Computed values

zinc blende GeSi in F-43m, cubic, Au substitutional on Ge, atoms exchanged with reservoirs of the pure elements by rev-vdW-DF2 with HSE06 band edges (remark: not checked against measurements) → energy of defect formation with the Fermi level at the gap centre 1.28 eV, q minimizing the formation energy E_f(q) at EF = Eg/2 above the VBM -1 e